First-principles data

According to BEEF-vdW, tetragonal ordered AlP₀.₈Sb₀.₂ (I-4) has a direction-averaged hole mass mh (harmonic mean) of 0.355 m₀. At the BEEF-vdW level, tetragonal SrAuSF (P4/nmm) shows a direction-averaged hole mass mh (harmonic mean) of 0.809 m₀.